According to r2SCAN meta-GGA, RhBaRbF₆ (F-43m, cubic) (remark: doubtful) has a reciprocal of the direction-averaged inverse hole effective mass of 6.461 m₀.

At the r2SCAN meta-GGA level, HfZrSn2S8 (C2/m) (-1.2% biaxial strain in the (001) plane) shows a reciprocal of the direction-averaged inverse hole effective mass of 0.697 m₀, a ΔE vs. the undeformed cell of 2.373 meV per atom and an average in-plane normal stress (+ tensile, − compressive) of -1.301 GPa.

At the r2SCAN meta-GGA level, Zn₃Be₂Se₃Te₂ (R3m, rhombohedral) (at 1 GPa) shows a reciprocal of the direction-averaged inverse hole effective mass of 0.329 m₀.

According to LAK, TiHfCa₃O₇ (I4mm, tetragonal) (at 12 GPa) has a reciprocal of the direction-averaged inverse hole effective mass of 1.334 m₀.

According to r2SCAN meta-GGA, Lu₂S₃ (Pnma, orthorhombic) (uniaxially strained by -2% along [001]) has a reciprocal of the direction-averaged inverse hole effective mass of 0.558 m₀, a ΔE vs. the undeformed cell of 2.338 meV per atom and an applied uniaxial stress (σ > 0 for tension) of -1.716 GPa.

According to r2SCAN meta-GGA, Zn₄Cd₂SSe₅ (Cm, monoclinic) has a reciprocal of the direction-averaged inverse hole effective mass of 0.308 m₀.

According to r2SCAN meta-GGA, Al₃InP₂SbAs (Cm, monoclinic) ((100)-plane biaxial strain: +2%, cell clamped out of plane) has a reciprocal of the direction-averaged inverse hole effective mass of 0.243 m₀, a ΔE vs. the undeformed cell of 10.23 meV per atom and an average in-plane normal stress (+ tensile, − compressive) of 3.232 GPa.

At the rVV10 level, Ge₂H₄O₂SSe (Pc, monoclinic) (at 1 GPa) shows a reciprocal of the direction-averaged inverse hole effective mass of 0.994 m₀.